Calculated properties

HZO in Pc, no. 7, C<sub>O</sub>–H<sub>i</sub> center, polar orthorhombic phase, Hf and Zr in alternate (001) planes, charge +1, at a 3-fold site of O, C1 symmetry, local vibrational mode: the highest of 4, mainly a stretch of C-H / r²SCAN (remark: the structure may be metastable in r2SCAN) / anharmonic fundamental wavenumber (along this mode alone) 2930 cm-1 / anharmonic first-overtone wavenumber 5739 cm-1 / anharmonic fundamental wavenumber (with D in place of H) 2169 cm-1 / anharmonic H/D wavenumber ratio 1.351 / anharmonic change of the wavenumber (from the harmonic one) -4.0 %
amorphous HfO2 with 6.7 OH per nm², Cl atom (bonded to Ti; accepting 3 H bonds from O; one of 3 alike) of intact adsorbed TiCl4, coverage 0.84 per nm² / HSE06 ΔSCF on r2SCAN+rVV10 geometries (remark: its lab check passed, but had no case like this; one small patch, and a learned potential made the glass; a bond of the surface opens) / core-level Cl 2p3/2 binding energy (from the vacuum level of the adsorbate-free surface, calibrated to one measured line) 202.86 eV
CH<sub>4</sub> on the Si-terminated (10-12) surface of NbSi<sub>2</sub> / detailed balance with unit sticking on optB88-vdW//rev-vdW-DF2 (remark: the same calculation in rev-vdW-DF2 missed its lab check on binding energies) / log10 of the desorption rate constant in s⁻¹ (200 °C) 11.0 / log10 of the desorption rate constant in s⁻¹ (300 °C) 11.1 / log10 of the desorption rate constant in s⁻¹ (400 °C) 11.2
layered hexagonal AlN alloyed with Sc (41.7% of the cation sublattice), flat layers imposed, epitaxially strained to the (0001) plane of the wurtzite phase at +1% biaxial strain, single Al<sub>28</sub>Sc<sub>20</sub>N<sub>48</sub> SQS / GGA-PBEsol (remark: not checked against measurements) / energy relative to the wurtzite film 71.5 meV per formula unit
amorphous SiO<sub>2</sub> with a surface OH concentration of 4.1 per nm², reaction O-H* + O-Ru(C5H5)* → (O)2Ru* + CpH (later ligand exchange; following O-H* + RuCp2 → O-Ru(C5H5)* + CpH; the grafted Ru is bonded to one O and one OH of the surface), in-plane supercell area 1.45 nm² / ωB97M-V//r2SCAN+rVV10 (remark: not checked against measurements; may be largely strain; one patch of a glass that a learned potential made) / reaction energy (to the separated products) 3.72 eV / reaction energy (to the adsorbed products, before desorption) 1.04 eV / desorption energy of the gaseous product 2.68 eV
the reaction Rh(CH2CHCH2)3* → Rh(CH2CHCH2)2* + CH2CHCH2* on Rh(111) precovered with 3.8 NH per nm², 1.57 nm² cell / harmonic transition-state theory on rev-vdW-DF2 (remark: this method missed its lab check on clean surfaces' barriers; only an estimate, as no saddle converged; may be too fast, as any rise to the separated fragments isn't counted) / log10 of the forward rate constant in s⁻¹ (200 °C) 8.3 / log10 of the forward rate constant in s⁻¹ (300 °C) 9.1 / log10 of the forward rate constant in s⁻¹ (400 °C) 9.7
CrB-type HfNi, crystal structure from r2SCAN, cell edges a, c, b in order of increasing length / r2SCAN + SOC / mean Fermi velocity 4.14 ×10⁵ m/s
N diffusion toward the bulk at the Ir(111) surface, most weakly bound atom of a 10.3 atoms/nm² N adlayer (6 per cell), the rest remaining adsorbed, from its most stable subsurface site within 2.15 Å of the surface to its most stable site at a depth of 2.15–4.3 Å / r2SCAN+rVV10 + harmonic transition-state theory on rescaled rev-vdW-DF2 geometries and vibrations (remark: not checked against measurements) / log10 of the rate constant in s⁻¹ (200 °C) -10.6 / log10 of the rate constant in s⁻¹ (300 °C) -6.5 / log10 of the rate constant in s⁻¹ (400 °C) -3.5
amorphous SiO2 on rutile SnO2(101), Sn atom (bonded to 6 O at 2.04 to 2.09 Å; 6.5 Å into the rutile SnO2 from the interface) in a stack / r2SCAN ΔSCF on HSE06 geometries (remark: atoms' shifts narrowly missed their lab check; one small model of the interface) / core-level Sn 3d binding-energy shift (relative to the mean line inside the rutile SnO2) -0.09 eV
amorphous In-Zn oxide (In:Zn = 5:1), O atom (neighbours Zn at 1.98 Å (which has 4 O), In at 2.09 Å (5 O), In at 2.30 Å (6 O), In at 2.31 Å (5 O); 2.71 Å from the defect) at interstitial H (charge -1; as H on metal; nearest metals In at 1.8 Å, In at 2.6 Å, In at 2.7 Å, In at 3.0 Å and In at 3.1 Å) / r²SCAN (remark: such values missed their lab check; a learned potential made the glass; usually not the lowest form at this charge) / quadrupole coupling C_Q of ¹⁷O 3.31 MHz / field-gradient asymmetry η 0.22
CO2 adsorbed on bare W(110), coverage 0.88 per nm², intact / rev-vdW-DF2 (remark: at best metastable, as a reacted form is lower in r2SCAN+rVV10) / shortest bond from adsorbate C to surface W 2.10 Å
Mo(110)-(2×1) with 0.5 ML of O in threefold hollow sites, C atom (bonded to 3 H and C) of intact adsorbed BuNH2, coverage = 0.89/nm2 / PBEsol ΔSCF on r2SCAN+rVV10 geometries (remark: not checked against measurements; the hole is probably overscreened in this small cell) / core-level C 1s binding-energy shift (relative to C bonded to 3 H and C in gaseous BuNH2, after adding the adsorbate-free surface's work function) -0.74 eV